Formula & Space group & Case & Method & Enthalpy relative to the Pmma structure [meV/atom] \\
\hline
hexagonal ordered Sn$_{0.5}$Ge$_{0.5}$ & P6$_{3}$mc, hexagonal & at 6 GPa & PBEsol & -18.20 \\